HSE06 hybrid DFT predicts that V_O near the interface of orthorhombic HfO₂ with its (100) face on amorphous Al₂O₃ (site in the amorphous Al₂O₃ film, 0.1 Å off interface 2, bonds to 2 aluminum and 2 hafnium) (remark: one site in one model; this method missed its lab check) has an isotropic hyperfine coupling constant A_iso of the 27Al nucleus with the most spin density, charge state +1 of 344.4 MHz.